Simulation summary

With DFT-PBE, we obtain for FeO6Sr2Ti in P4/mmm a net moment of 0.33 μB/atom.